Calculated properties

tetragonal La2SeS [P4/mmm] / LDA (remark: doubtful: it includes the strain energy of another functional's geometry) / LaS–LaSe mixing energy (Fm-3m endmembers as reference) 20.21 meV per atom